First-principles data

r²SCAN gives intermetallic W4CuAgAl6 [C2/m] a mean bond length between the W site and its 12 nearest neighbours of 2.777 Å.